Within HSEsol, the (11-20) surface of AlGeP (space group P3m1) (9.8 Å film) is found to have a calculated lowest direct bandgap of 0.930 eV. Within HSE06, a nanosheet of WTe2 (space group P-6m2, No. 187) (3 layers) is found to have a calculated lowest direct bandgap of 1.389 eV and a hole conductivity effective mass (directional harmonic mean) of 0.362 m₀.